| Formula | Space group | Method | Remark | Energy relative to the P-3m1 structure [meV/atom] |
|---|---|---|---|---|
| TiW$_{2}$ | Fd$\bar{3}$m | EAM (force field) | - | 296.4 |
| GeP (germanium phosphide) | P$\bar{6}$m2 | LDA (VWN) | doubtful: it includes the strain energy of another functional's geometry | 210.9 |
| CsK$_{2}$Br$_{3}$ | Immm | RPA@r2SCAN | - | 8.76 |
| Nb$_{2}$C (niobium subcarbide) | Pnnm | rSCAN | doubtful: it includes the strain energy of another functional's geometry | 1.37 |